According to r2SCAN, Pd8P2Te (C2/m) has a real permittivity ε′ at 633 nm of -5.3 and a dielectric loss factor ε″ at 633 nm wavelength of 15.

According to r2SCAN, CrRuRh2 (Pmm2) has a plasma frequency of 4.62 eV, a √⟨v_F²⟩ of 3.67 ×10⁵ m/s, a ρλ of 9.27 ×10⁻¹⁶ Ω m², a lowest plasma frequency ω_p of 3.32 eV, an ω_p,max of 5.58 eV and a resistivity × MFP along the best axis of 6.54 ×10⁻¹⁶ Ω m².

At the r2SCAN level, YPd8P2 (C2/m) shows an atomic volume of 16 Å³ per atom.

At the r2SCAN level, In3Ca2Ge2 (Cmmm) shows a stiffness coefficient c44 of 14.6 GPa, a stiffness coefficient c55 of 30.9 GPa and a stiffness coefficient c66 of 8.9 GPa.

According to r2SCAN, VNbB4 (Immm) has an EFG V_zz (Nb) of 3.39 ×10²¹ V/m², a Nb quadrupolar asymmetry parameter η_Q of 0.14, an absolute value of the nuclear quadrupole coupling constant of niobium of 26.2 MHz, a frequency of the uppermost Nb NQR line of 4.37 MHz, an EFG V_zz (V) of 1.88 ×10²¹ V/m² and a V quadrupolar asymmetry parameter η_Q of 0.45.

At the r2SCAN level, VNb2Ta (P4/mmm) shows a mean Ta Bader volume of 18.8 Å3, a mean Nb Bader volume of 18.0 Å3 and a mean V Bader volume of 14.1 Å3.

At the r²SCAN+rVV10 level, CsRb2K2P4 (C2/m) shows a hole effective mass m_h* at 5° from [001] of 1.0 m₀, a hole effective mass along b of 2.2 m₀ and a hole effective mass at 5° from the a* axis of 5.5 m₀.

According to r2SCAN, Gd2S3O12 (R-3c) has an O 2p orbital occupancy per atom of 4.9 and an O 2p-band center vs. VBM (occupied states) of -2.62 eV.

According to r2SCAN, Cu2Zn6Al (C2/m) has an unscreened Drude plasma energy of 8.35 eV, a minimum unscreened ħω_p over polarizations of 7.62 eV, a lowest plasmon energy of 13.03 eV, a −ε_1/ε_2 at 633 nm of 1.5, a solar-weighted absorptance of an optically thick sample of 17 % and a VLT (10 nm film) of 17 %.

According to r2SCAN, Hf6GeBi2 (P-62m) has a spectral reflectance R(λ) at 450 nm of 46 %, a spectral reflectance R(λ) at 550 nm of 61 %, a spectral reflectance R(λ) at 633 nm of 57 % and a spectral reflectance R(λ) at 650 nm of 56 %.

At the r²SCAN+rVV10 level, BiSnAg2 (Pbcm) shows a CIE 1976 lightness of 91, a CIELAB a* (+ red, − green) of 0.00, a colour coordinate b* of 2 and a C*_ab of 2.

According to r²SCAN+U, EuGe2VO7 (C2) has a plasma frequency of 0.36 eV, a √⟨v_F²⟩ of 0.58 ×10⁵ m/s, a ρλ of 232 ×10⁻¹⁶ Ω m², a lowest plasma frequency ω_p of 0.22 eV, an ω_p,max of 0.51 eV and a resistivity × MFP along the best axis of 126 ×10⁻¹⁶ Ω m².

According to r2SCAN, ZnIr2Ta (I4/mmm) has an unscreened Drude plasma energy of 5.63 eV, a minimum unscreened ħω_p over polarizations of 2.99 eV, a lowest plasmon energy of 18.12 eV, a solar-weighted absorptance of an optically thick sample of 44 %, a VLT (10 nm film) of 20 % and an energy width ΔE of the hyperbolic window of 1.04 eV.

According to r2SCAN, YbHg (Pm-3m) has a mean Yb Bader volume of 17.9 Å3 and a mean Hg Bader volume of 32.8 Å3.

At the r²SCAN+rVV10 shifted to the HSE06 gap level, C8H10Cl2MnN4O2 (C2/c) shows a refractive index for 589 nm light polarised at an angle of 24° to the a-axis of 1.76, a b-axis refractive index at 589 nm of 1.76 and a refractive index at 589 nm at 57° to the c axis of 1.91.

At the r²SCAN+rVV10 level, TaP4S4Cl5 (P-1) shows a ΔH_f of -0.8 eV per atom.

According to r2SCAN, HfNiIrAl (F-43m) has an Al 3p orbital occupancy per atom of 2.4 and an occupied Al 3p band center relative to the Fermi level of -3.99 eV.

At the r2SCAN level, Pt2Pd10La (Fmmm) shows a CIE 1976 lightness of 81, a CIELAB a* (+ red, − green) of 0.00, a colour coordinate b* of 1 and a C*_ab of 2.

According to r2SCAN, Mo2ZrO8 (Pmn21) has an EFG V_zz (Zr) of 1.09 ×10²¹ V/m², a Zr quadrupolar asymmetry parameter η_Q of 0.12, an absolute value of the nuclear quadrupole coupling constant of zirconium of 4.63 MHz and a frequency of the uppermost Zr NQR line of 1.38 MHz.

At the r2SCAN level, Hf4C2Sb (Cmcm) shows a ρλ along the worst axis of 54.2 ×10⁻¹⁶ Ω m².

According to HSE06, FeKRbCl4 (P21) has a computed E_g (direct) of 3.71 eV.

At the r2SCAN level, RhSbS3 (Pnma) shows a rate of change of the band gap with pressure of -22.4 meV/GPa, a computed band gap volume deformation potential of 1.13 eV, a computed volume deformation potential of the minimum direct band gap of 1.42 eV and a bulk modulus of 50.5 GPa.

At the r²SCAN+rVV10 level, Cu2AuGeTe4 (I-42m) shows a B_0 of 62 GPa.

At the r2SCAN level, Al2GaCa2 (C2/m) shows a Ca 3d partial density of states at the Fermi level per eV per Ca atom of 0.31, a Ga 4s partial density of states at the Fermi level per eV per Ga atom of 0.019, a Ga 4p partial density of states at the Fermi level per eV per Ga atom of 0.22 and an Al 3p partial density of states at the Fermi level per eV per Al atom of 0.41.